First-principles data

compound	symmetry	functional	reflectance (450 nm) [%]	reflectance (550 nm) [%]	reflectance (633 nm) [%]	reflectance (650 nm) [%]
orthorhombic TiMnAl$_2$	Cmcm, orthorhombic	r2SCAN	51	53	54	54
orthorhombic SrPtAl	Pbcm, orthorhombic	r2SCAN	57	52	47	47
tetragonal Sr$_2$ZnIn$_8$	P4/mmm, tetragonal	r2SCAN	76	77	80	80
SrMg3Zn3	P63/m	r2SCAN	74	75	76	75
hexagonal HfNi$_2$Zn$_3$	P6/mmm, hexagonal	r2SCAN	48	49	53	55
tetragonal Y$_4$AgGa$_3$	P4/mmm, tetragonal	r2SCAN	54	55	60	60
tetragonal Pd$_7$BiSb$_2$	I4/mmm, tetragonal	r2SCAN	50	56	59	60
Mg2Pd6BP	P-1	r2SCAN	48	51	52	52
orthorhombic MgCu$_2$Au	Pmmn, orthorhombic	r2SCAN	61	76	80	80
monoclinic Mg$_3$Pd$_4$Al$_7$	C2/m, monoclinic	r2SCAN	66	68	70	70
rhombohedral BaRhZn$_2$	R$\bar{3}$m, rhombohedral	r2SCAN	57	53	57	57
rhombohedral YZn$_9$In$_2$	R$\bar{3}$m, rhombohedral	r2SCAN	75	74	74	74
monoclinic TiAu$_4$Al	C2/m, monoclinic	r2SCAN	50	52	56	56
rhombohedral titanium ditelluride (TiTe$_2$)	R$\bar{3}$m, rhombohedral	r²SCAN+rVV10	34	35	28	28
tetragonal Hf$_3$Mn$_2$Ga	P4/mmm, tetragonal	r2SCAN	56	54	54	54
orthorhombic ScHfB$_4$	Immm, orthorhombic	r2SCAN	47	42	36	35
hexagonal CaZnGe	P6$_3$/mmc, hexagonal	r2SCAN	43	52	48	46
Yb4Ni6Al23	C2/m	r2SCAN	58	56	58	58
LiBa2Ag3Sb4	P-4m2	r²SCAN+rVV10	40	33	31	29
orthorhombic Pt$_3$Ge$_2$	Pnma, orthorhombic	r2SCAN	51	53	55	56
Mg2AuSn	P4/mmm	r2SCAN	74	75	84	85
monoclinic Ru$_5$Ir	Cm, monoclinic	r2SCAN	73	70	67	66
monoclinic Y$_3$Cu$_2$Si$_4$	C2/m, monoclinic	r2SCAN	41	48	48	48
orthorhombic ZrPd$_2$Zn	Pmmn, orthorhombic	r2SCAN	49	51	52	52
orthorhombic Sr$_2$PtAu	Amm2, orthorhombic	r2SCAN	42	45	41	41
tetragonal Ag$_2$CuIn	I$\bar{4}$m2, tetragonal	r2SCAN	59	64	74	76
MgVB4	P6/mmm	r2SCAN	39	40	45	46
tetragonal YAuSb$_2$	P4/nmm, tetragonal	r2SCAN	59	56	56	55
Cu2Au8Al	C2/m	r2SCAN	48	64	78	80
trigonal SnSbAs	P3m1, trigonal	r²SCAN+rVV10	89	90	90	90
tetragonal Sc$_2$PdZn	P4/mmm, tetragonal	r2SCAN	37	43	51	53
orthorhombic HfSn$_2$	Fddd, orthorhombic	r2SCAN	54	55	54	54